Simulation summary

| Compound | Space group | Case | Functional | Result | measured |
|---|---|---|---|---|---|
| (10-10) CuO6Ru2 surface | P321 | - | BEEF-vdW, on RPBE's structures | adsorption energy ΔE_H calculated with the BEEF-vdW functional -0.94 eV; adsorption energy ΔE_S calculated with the BEEF-vdW functional -0.07 eV; hydrogen adsorption energy minus sulfur adsorption energy with the BEEF-vdW functional -0.87 eV | - |
| VS4I | C2/c | - | DFT (r2SCAN) | largest atomic magnetic moment 0.71 μB; μ_0M_s 0.00 T; magnitude of the spin polarisation of the Fermi-level density of states 0.00 %; FM stabilisation energy against the most favourable competing order -28 meV per magnetic atom | - |
| Ta6CN2 | P-31m | interstitial F | DFT (r2SCAN) | binding energy for single-F insertion 0.28 eV; ΔV_rel(F_i) 6.6 Å3; net cell magnetic moment change ΔM for one added F atom 0.00 μB | - |
| O8Ru3Sr2 | C2/m | - | DFT (r2SCAN) | calculated E_g^dir 0.54 eV | - |
| scandium(III) telluride | Fddd | point defect Cl_{i} | r2SCAN+rVV10, against HSE06's band edges | donor ionisation energy (E_C − E_D) 0.30 eV; acceptor ionisation energy (E_A − E_V) 0.30 eV; distance of the deepest charge transition level from the closer band edge 0.30 eV | - |
| CuRh3Ti2 | P4/mmm | - | DFT (r2SCAN) | shear modulus of elasticity 58 GPa; Young's modulus (Y) 159 GPa | - |
| Er3As2Te | P-3m1 | (10-12) surface | r2SCAN+rVV10 | E_vac − E_F 3.15 eV | - |
| La3RhSb | Pnma | - | r2SCAN+rVV10 | total magnetic moment per atom 0.00 Bohr magnetons per atom | - |
| AgCd2InS4 | Cm | - | DFT (r2SCAN) | mass per unit volume 4.77 g/cm³; E_compound − E_competing phases 24 meV per atom; cohesive energy 3.07 eV/atom | - |
| Y5Al2O2 | Imma | - | DFT-PBEsol | shear modulus of elasticity 33 GPa; Young's modulus (Y) 87 GPa | - |
| (110) Au4CeZn2 surface | I4/mmm | - | RPBE | E_ad of H using RPBE 0.06 eV; ΔE_ads(OH) at the RPBE level -1.01 eV; E_ads(H) − E_ads(OH) (RPBE) 1.07 eV | - |
| CsCl-type LiPd | Pm-3m | - | DFT-PBEsol | shear modulus of elasticity 30 GPa; Young's modulus (Y) 82 GPa | - |
| NaSCN | Pnma | (011) surface | DFT (r2SCAN) | E_vac − E_VBM 6.16 eV | - |
| BaF5In | P2_1/c | - | DFT (r2SCAN) | volume per atom 16.2 A^3/atom | - |
| potassium tetraborate | P-1 | - | DFT (r2SCAN) | K_0 48 GPa | - |
| (310) Ga2Ta3 surface | P4/mbm | - | DFT (r2SCAN) | specific surface energy 2.61 J/m² | - |
| (001) CaO7P2V surface | P-1 | - | HSE06, as a correction to r2SCAN+U | HSE06 ionization potential 5.41 eV; EA (HSE06) 1.18 eV | - |
| Hf2AlGe3 | Amm2 | - | DFT (r2SCAN) | shear modulus of elasticity 83 GPa; Young's modulus (Y) 203 GPa | - |
| CaF5Sb | Cmcm | - | r2SCAN+rVV10 | volume per atom 13.5 A^3/atom | - |
| CaNNiSi | P4/nmm | - | DFT (r2SCAN) | volume per atom 13.9 A^3/atom | - |
| Mg2Mn3O7 | P-1 | (010) surface | DFT (r2SCAN) | specific surface energy 0.84 J/m² | - |
| Bi2OSe2 | P4/nmm | - | r2SCAN+rVV10 | E_form -0.74 eV/atom | - |
| AlLi3O5Si | Pna2_1 | - | DFT (r2SCAN) | mass per unit volume 2.63 g/cm³; E_compound − E_competing phases -9 meV per atom; cohesive energy 5.56 eV/atom | - |
| Cd4Se6Si | Cc | - | hybrid DFT (HSE06) | calculated E_g^dir 1.79 eV; calculated band gap in the presence of spin-orbit coupling 1.73 eV | band gap 1.74 eV (single crystal, direct, photocurrent quantum yield spectra) |